Computed values

Calculations on SnPt3S6Se2 [P3m1] with DSH yield a theoretical E<sub>gap</sub> of 0.96 eV.